crystal & space group & case & functional & remark & result \\
\hline
C₂₆H₁₆Se₂ & P2/c & - & rVV10 & - & shear modulus (Hill average) 3.46 GPa; Young's modulus (Hill average) 9.55 GPa; Poisson's ratio (Hill average) 0.379 \\
In₄HgP₄Se & R3m & lattice fixed to that of HgIn₄P₄S & EV93 & - & hole mass (harmonic mean over directions) 0.234 m_e \\
Ni₃Pd₂B₂ & C2/m & - & PET-OMat-S (machine-learned potential) & - & shear modulus (Hill average) 69.31 GPa; Young's modulus (Hill average) 186.7 GPa; Poisson's ratio (Hill average) 0.347; longitudinal speed of sound in a polycrystal 5.655 km/s; transverse speed of sound in a polycrystal 2.736 km/s; elastic Debye temperature 417.9 K \\
BiInCs₂I₆ & Fm3̄m & - & LC-ωPBE & doubtful: the run may have ended in a false, metastable or unconverged electronic or spin state & calculated band gap 6.27 eV \\
Ga₆CoLa & P4/mmm & - & DFT (r2SCAN) & - & formation energy -0.43 eV per atom \\
carbon ditelluride (CTe₂) & Pbcn & (001) in-plane biaxial strain of -1.6% & DFT (LDA) & - & hole mass (harmonic mean over directions) 0.434 m_e \\
ScSbSe₃ & - & 2D form, -0.8% in-plane biaxial strain & LAK & doubtful & ionization potential 6.70 eV \\
PdPt₄Fe₅ & Pmmm & - & DFT (PBEsol) & - & lattice constant a 2.680 Å; lattice constant b 3.716 Å; lattice constant c 13.41 Å; density 14.50 g/cm³; mean distance to the nearest neighbour 2.651 Å; shortest distance from Fe to its first shell of neighbours 2.643 Å \\
Hg2Zn3S4Te & R3m & - & DFT (LDA) & - & formation energy -0.59 eV per atom \\
ZrSi₃S₈ & P2/m & - & DFT (LDA) & doubtful: it includes the strain energy of another functional's geometry & energy relative to the P-3m1 order -29.23 meV/atom \\
ordered Sn₀.₈₇₅Si₀.₁₂₅ & P4̄m2 & - & GFN1-xTB (tight binding) & - & volume 32.5 Å³ per atom \\
cyclooctasulfur oxide (S₈O) & Pca2₁ & external pressure of 2 GPa & r2SCAN+D3(BJ) & - & hole mass (harmonic mean over directions) 1.520 m_e \\
Al₂Au₅Ca₂ & P4/mmm & (100) in-plane biaxial strain of -1% & DFT (r2SCAN) & doubtful & density of states within about 0.2 eV of the Fermi level 0.417 states/eV per atom \\
Au3SiTe4 & I-42m & - & PET-OMat-S (machine-learned potential) & - & shear modulus (Hill average) 15.16 GPa; Young's modulus (Hill average) 41.41 GPa; elastic constant C11 64.38 GPa; elastic constant C12 45.46 GPa; elastic constant C13 45.33 GPa; elastic constant C33 63.45 GPa \\
WHf₂In₄O₁₂ & P1 & - & SCAN & - & density of states within about 0.4 eV of the Fermi level 0.246 states/eV per atom \\
C16H6N4O4 & P21 & at 1.5 GPa & HSE06+D3(BJ) & without LO-TO splitting & highest zone-center phonon frequency 3327 cm⁻¹ \\